- WVBa2O6 in Fm-3m, no. 225: r²SCAN+U ΔHf -2.86 eV per atom
- SbAs2S3I3 in P21, no. 4: r²SCAN+D4 ΔHf -0.23 eV per atom
- Li5SiN3 in C2221, no. 20: GGA-PBE ΔHf -0.73 eV per atom
- Na3Ge in P63/mmc, no. 194: GGA-PBE ΔHf -0.01 eV per atom
- Sr3YFe4O12 in Amm2: r²SCAN+U ΔHf -2.31 eV per atom
- PtRhLuSi in Cmcm, no. 63: r²SCAN ΔHf -1.25 eV per atom
- Os2TiZnBa4O12 in R-3m, no. 166: r²SCAN+U ΔHf -2.53 eV per atom
- barium pentafluoroaluminate in P212121, no. 19: HSE ΔHf -3.92 eV per atom